Calculated properties

[r²SCAN] TlAlPAs (space group Cc): V/N = 24.9 Å^3/atom